Task: estimate the HSE06//r2SCAN+rVV10 result for one indium atom adsorbed on a 1T-phase HfS2 monolayer (remark: the same calculation in r2SCAN+rVV10 missed its lab check on barriers; the program warned about an electronic state; may depend on the cell and k-mesh).
Answer: hopping barrier along the easiest diffusion direction 0.091 eV

Task: estimate the HISS result for a near-interface As dangling bond with one As, one Ga and one In neighbour and Se substituted on the As site, for Al2O3 on As-terminated In0.5Ga0.5As(001) (distance from interface 1 0.9 Å, within In0.5Ga0.5As, upper (001) face ending in As and adjoining Al2O3) (remark: one site in one model; not checked against measurements).
Answer: passivation reaction energy (negative if exothermic) exchanging atoms with trigonal Se and grey As (Fermi level at mid-gap of In0.5Ga0.5As) -1.11 eV